First-principles data

According to DD-PBE0 on HSE06 geometries, Ti on Ga's site in zinc-blende GaAs (F-43m) (charge -1, spin 1, about Td symmetry, nucleus: Ga with 4 As at 2.42 to 2.47 Å, 4.03 Å from the atom with the most spin, mean of 12 alike) has a net spin on the atom (in its Voronoi cell) of 0.013 electrons.

At the PBEsol on HSE06 geometries level, the V(La)–Si(La) center in hexagonal lanthanum(III) oxide (P-3m1, #164) (charge -1, spin 1/2, about C1 symmetry, nucleus: La with 7 O at 2.36 to 2.88 Å, 4.56 Å from the atom with the most spin) (remark: this charge is never the stable one; the isotropic part lacks core polarization) shows an isotropic ¹³⁹La hyperfine coupling a of 19.0 MHz and an axial ¹³⁹La hyperfine coupling b (A∥ = a + 2b) of 9.35 MHz.

At the HSE06-D3(BJ)//r²SCAN+rVV10 level, the reaction MnI* + Cl* + HI(g) → MnI2* + HCl(g) at a top Mn atom (originally bonded to 5 Cl) on (10-14)-oriented MnCl₂ surface (A = 1.58 nm² per surface cell) (remark: not checked against measurements) shows a reaction energy of the ligand's uptake of -0.24 eV.

At the LAK on r²SCAN geometries level, an O atom (bonded to 2 In and 2 Zn; 3.05 Å from the defect) at an O vacancy holding two H (charge +2; as one H on metal and a hydroxyl; the missing O was bonded to 1 In, 1 Ga and 2 Zn; nearest metals Zn at 2.0 Å, Zn at 2.0 Å, In at 2.2 Å, Ga at 2.4 Å and Zn at 3.4 Å) in amorphous 1:1:2 indium-gallium-zinc oxide (remark: such values missed their lab check; a learned potential made the glass) shows a quadrupole coupling C_Q of ¹⁷O of -2.69 MHz.

At the optB88-vdW on rev-vdW-DF2 geometries level, an ordered monolayer of the phosphonic acid C12H27O3P (R-PO(OH)2 → RPO3* + H2, R = dodecyl) on clean Ag(111) (coverage 3.47 molecules nm⁻², 1 per surface cell) (remark: not checked against measurements) shows a reaction energy per molecule (from the uncoated surface and the gas, negative if favourable) of -1.40 eV.

At the HISS level, a V_O–NH complex near the o-Hf₀.₅Zr₀.₅O₂(100)/a-Al₂O₃ interface (distance from interface 1 into the amorphous Al₂O₃: 0.0 Å) (remark: one site in one model; the passivant doesn't stay bonded at the defect; not checked against measurements) shows a binding energy (positive if bound) relative to a free NH radical (charge +1 before and after) of 3.90 eV.

According to PBE0-D3(BJ)/SMD//B3LYP-D4, the aqueous cleavage of the Ge-O bond of Ge(OH)F2-OSiH3 (a cluster model of SiGe's oxide) by acid hydrolysis with H3O⁺ (3 further explicit waters, etchant at 1 mol/L, associative path) (remark: this method missed its lab check; the change with temperature is unreliable; probably too high, as the hydronium must stay beside the bond) has a log10 of the Eyring rate per bond in s⁻¹ (80 °C, 1 mol/L of etchant) of 3.9 and a log10 of the Eyring rate per bond in s⁻¹ (160 °C, 1 mol/L of etchant) of 3.6.

According to HSE06 on r²SCAN+rVV10 geometries, planar-constrained hexagonal h-AlN with 8.33% of the cations replaced by Li and 8.33% by Ta (zero stress, one Al₄₀Li₄Ta₄N₄₈ special quasirandom structure (SQS)) (remark: this method missed its lab check) has a theoretical band gap (counting any defect levels) of 2.03 eV.

At the RPBE at r²SCAN's lattice level, P on C's site next to Si on C's site in 4H-SiC (P63mc) (4H polytype, charge +1, Cs symmetry) shows a mean distance from Si to 4 Si neighbours (for the defect's Si) of 2.150 Å.

According to HSE06-D3(BJ)//r²SCAN+rVV10, the etch step (*N)2SiF2 + CHF3(g) → (*N)SiF3 + *N(CHF2) (CHF3 breaking the Si-N back bond; once the site has reacted with 1 HF; the site also has a dative bond to *NH2) on β-Si₃N₄(0001) surface with 6.0 NH₂ groups and 6.0 NH groups per nm² (1.50 nm² slab model) (remark: not checked against measurements; other bonds change too) has a reaction energy (from the separated reactants to the product, at the best site found) of 0.09 eV.

At the PBEsol at r²SCAN's lattice level, the Hᵢ–Nb(Zr) center in m-zirconium oxide (charge +1, C1 symmetry, local vibrational mode: the highest of 2, mainly a stretch of O-H) shows a harmonic wavenumber of 3255 cm-1.

According to r²SCAN+rVV10//rev-vdW-DF2, Al–Cl bond scission of AlCl* to Al* + Cl* over Rh(100) (remark: the same calculation in rev-vdW-DF2 missed its lab check) has an activation barrier from the adsorbed reactant of 0.74 eV and an energy of the transition state relative to the gas-phase reactant of -3.64 eV.

According to r²SCAN ΔSCF on r²SCAN+rVV10 geometries, a C atom (bonded to 3 H and C; one of 4 alike) of intact adsorbed Hf(OEt)4 on a-SiO₂ with OH coverage of 4.1 nm⁻² (0.34 nm⁻² coverage) (remark: its lab check passed, but had no case like this; one small patch, and a learned potential made the glass; the surface is metastable, as it has a lower form; at best metastable, as a reacted form is lower) has a core-level C 1s binding energy (from the vacuum level of the adsorbate-free surface, calibrated to one measured line) of 290.01 eV.

At the HSE06 level, the Niᵢ–In(Si) center in Si (elemental silicon) (energetically preferred configuration in each charge state) shows a change in formation energy at a hydrostatic volume change of -1.5% (charge +1, Fermi level at the valence band top) of 162 meV, a change in formation energy at a hydrostatic volume change of +1.5% (charge +1, Fermi level at the valence band top) of -156 meV, a change in formation energy at -2% biaxial strain in the (001) plane in the most favourable orientation (charge +1, Fermi level at the valence band top) of 174 meV, a change in formation energy at +2% biaxial strain in the (001) plane in the most favourable orientation (charge +1, Fermi level at the valence band top) of -201 meV, a change in formation energy at -1% strain under uniaxial stress along [110] in the most favourable orientation (charge +1, Fermi level at the valence band top) of 6 meV and a change in formation energy at +1% strain under uniaxial stress along [110] in the most favourable orientation (charge +1, Fermi level at the valence band top) of -68 meV.

According to RPBE//rev-vdW-DF2, the reaction CH₂CHCO* + O* → CHCHCO* + OH* on the Ni(111) surface (remark: not checked against measurements) has a reaction energy (each species adsorbed separately) of 0.09 eV.

According to r²SCAN+rVV10, fluorinated monoclinic HfO2(001), with 7.6 bridging F per nm², after replacing 1.9 O per nm² by 2 F each (1.05 nm² cell) (remark: a rebuilt layer, which a real surface needn't reach; the starting surface has a lower form) has a mean Bader charge (added F bonded to 1 Hf) of -0.69 e and a mean F-Hf bond length (added F bonded to 1 Hf) of 1.896 Å.